Computed values

AK13 run on monoclinic Cd₄HgS₂Se₃ (Cm) finished: hole eff. mass (directional harmonic avg.) = 0.414 m_e
r2SCAN run on monoclinic MnPtSeS₃ (Pm) (remark: not the ground state; doubtful: it includes the strain energy of another functional's geometry) finished: E_mix (ref. MnPtSe₄ and MnPtS₄, both P2/m) = 2.861 meV atom⁻¹
HSE06 run on tetragonal Ba₂YO₃F (P4/nmm) finished: cell parameter a = 4.367 Å, c lattice constant = 13.63 Å, D_calc = 5.501 g/cm3, average nearest-neighbor distance = 2.347 Å, minimum atomic pair distance r_min = 2.170 Å
r2SCAN run on (001)-oriented monoclinic NaSO₂ surface (P2/c), 11.5 Å thick (remark: doubtful: it includes the strain energy of another functional's geometry) finished: surface energy per unit area = 0.5 J/m²
LDA run on (101)-oriented tetragonal Zr₄CoPd surface (P4/mcc), 6.2 Å thick finished: density of states N(E) averaged over approximately EF ± 0.2 eV = 1.158 states/eV per atom
PBEsol run on (112̄0)-oriented rhombohedral Au₂Cu₃InSn₆ surface (R3̄), 11.2 Å thick finished: E_vac − EF = 4.2 eV
HLE17 run on orthorhombic BaSeS (Cmcm), 2D slab, 1L finished: EA = 3.8 eV
r²SCAN+SOC run on orthorhombic Mo₂Pd₁₀Cu₃Ag (Amm2) finished: density of states N(E) averaged over approximately EF ± 0.4 eV = 0.713 states/eV per atom
SG4 run on trigonal MgCd₂SSe₂ (P3m1), Te_{Se} defect (next to 3 Cd and 3 Mg), 1-in-18 replacement (remark: doubtful: it includes the strain energy of another functional's geometry) finished: substitution energy = 0.9 eV
r2SCAN run on Na3LiMn2Br4Cl4 (Pm) finished: compression modulus = 19 GPa
r2SCAN run on hexagonal Nb₄VN₅ (P6̄m2), neutral Vac_{V} defect, supercell of 40 atoms finished: avg. 1NN radial relaxation around the defect (+ outward, − inward) = 0.116 Å, displacement d_max of the most displaced host atom = 0.150 Å
r2SCAN run on (101̄1)-oriented μ-Ta₆Fe₇ surface, 12.3 Å thick finished: net magnetic moment μ = 1.1 μ_B/atom